wurtzite SiGe, under 2 GPa pressure; PET-OMat-S (machine-learned potential); volume: 21.4 Å³/atom
trigonal SnGe2 (space group P3m1, no. 156); LDA; volume: 25.5 Å³/atom
orthorhombic Lu4PdGe8 (space group Pmm2, no. 25), under 10 GPa pressure; LDA; volume: 17.2 Å³/atom
cubic KLaTiNbO6 (space group F-43m, no. 216); PBEsol; volume: 12.3 Å³/atom
FeCo2Ni (space group P4mm); EAM (force field); volume: 11.2 Å³/atom
tetragonal Cd3Cu3P4 (space group P-42m, no. 111), under 6 GPa pressure; LDA; volume: 17.1 Å³/atom
trigonal SbTaAs2Cl2 (space group P3m1, no. 156), under 4 GPa pressure; PBE+D3(BJ); volume: 20.7 Å³/atom
hexagonal SnReS4 (space group P-6m2, no. 187); PBE+D3(BJ); volume: 19.6 Å³/atom